| Compound | Symmetry | System | Method | Remark | Defect formation energy ΔHD,q (q = -3, EF = EV) [eV] |
|---|---|---|---|---|---|
| cubic ordered In0.25Al0.75As | P-43m | Ru substituting for In, atomically ordered alloy, growth limit most favourable to defect formation, ruthenium and indium chemical potentials of -0.6 and -0.41 eV, respectively, measured from the elements | r2SCAN with HSE06 band edges | an unsure finite-size correction; not checked against measurements | 9.05 |